First-principles data

With r2SCAN, we obtain for Si substituting for Ga (Si$_{Ga}$) in Au$_{5}$Ga$_{2}$Ge$_{2}$ (gold gallium germanide) (space group #12) (substituted fraction x = 1/6) a ΔE$_{sub}$ of 0.7 eV.
Calculations on Tl substituting for Al (Tl$_{Al}$) in SrRhAl$_{4}$Si$_{2}$ (strontium rhodium aluminum silicide) (space group #123) (substituted fraction x = 1/16) with HSE06 yield a ΔE$_{sub}$ of 1.7 eV.